First-principles data

Compound	Theory	Remark	Valence band discontinuity ΔEv (positive if higher in the film) [eV]	Conduction band discontinuity ΔEc (positive if higher in the film) [eV]
P-3m1 Ag2BaS2(10-11) on Pmn21 Cu2HgSiSe4(010)	r2SCAN+rVV10 with HSE06 band edges	-	0.24	1.19
HfO2(100) [Pca2_1]/KAlF4(001) [P4/mbm] heterostructure	r2SCAN+rVV10 with HSE06 band edges	-	-0.10	-3.76
Rb3AuO(110) [Pm-3m]/Sr2Ta2O7(010) [Cmcm] heterostructure	r2SCAN+rVV10 with HSE06 band edges	-	3.37	-0.01
MoS2(0001) [P6_3/mmc]/SiO2(101) [P4_12_12] heterostructure	r2SCAN+rVV10 with HSE06 band edges	-	3.66	-2.45
F-43m CdS(110) on Fd-3m CoCr2O4(110)	r2SCAN+rVV10 with HSE06 band edges	-	-0.30	-2.04
P-4m2 InGaP2(100) [zincblende (110)] on I-42d AgAlSe2(110), fit 2	r2SCAN+rVV10 with HSE06 band edges	this method missed its lab check	0.83	0.30
SrAgP(10-10) [P6_3/mmc]/VS4(11-1) [C2/c] heterostructure	r2SCAN+rVV10 with HSE06 band edges	-	1.46	0.84
MgGeP2(110) [I-42d]/AgAlS2(110) [I-42d] heterostructure, lattice match 3	HSE06	this method missed its lab check	0.98	-0.13